Calculated properties

compound  symmetry  case  theory  remark  DOS near E$_{F}$ (about ±0.2 eV) [states/eV per atom]
Pt2Au  I4/mmm  (100) surface, 8.4 Å film  HSE06  -  0.728
Zr$_{2}$N  I4$_{1}$/amd  (001) facet, 9.5 Å film  HSE06  -  0.358
Al$_{2}$LaGe$_{2}$  P-3m1  -  LDA  -  0.376
InPd$_{2}$Zr  P4/mmm  (110) facet, 7.2 Å film  vdW-DF3-opt2  -  0.766
Y3Sn7  Cmmm  (100) surface, 6.5 Å film  r2SCAN  doubtful: the cells may differ in a second way, such as a distortion that only some of them made, so their differences needn't come from the stated change  0.640
Sn$_{2}$Al$_{3}$CoLa$_{3}$  P-62m  (10-10) facet, 19.2 Å film  HSE12s  -  0.407
ScHfN  P3m1  (11-20) surface, 8.0 Å film  r2SCAN  -  0.775
Al$_{2}$Ag$_{2}$Ba  I4/mmm  (100) facet, 4.4 Å film  PBEsol  -  0.760
GaIn$_{4}$Te$_{3}$Se$_{2}$  R3m  (010) facet, 6.3 Å film  PBEsol  -  0.221
Cu$_{7}$Ag  I4/mmm  (100) facet, 9.1 Å film  vdW-DF3-opt2  -  0.285
Cu2P  P4/nmm  -  r2SCAN  -  0.312
MnP-type PdSi  -  -  OFR2  -  0.243
Ag$_{2}$Pt$_{5}$Mg  I4/mmm  (100) facet, 7.9 Å film  vdW-DF3-opt1  -  0.864
BiTi$_{3}$  I4/mcm  (100) facet, 10.7 Å film  PBEsol  -  1.264
PtRhGe  F-43m  (110) facet, 6.1 Å film  HSE06  -  0.522
TaHfN$_{2}$  P-3m1  (10-10) facet, 5.2 Å film  r2SCAN  -  0.334